First-principles data

With DFT (PBEsol), we obtain for In<sub>3</sub>PAs<sub>2</sub> (Imm2) (remark: doubtful) a Θ<sub>D</sub> (elastic) of 249.6 K.